First-principles data

Formula & Case & Method & Remark & Highest stable charge q [e] & Lowest stable defect charge state [e] \\
\hline
rhombohedral YOF & As at the F position (As$_{\mathrm{F}}$) & DD-RSH-CAM & a further charge may be stable & 4 & -2 \\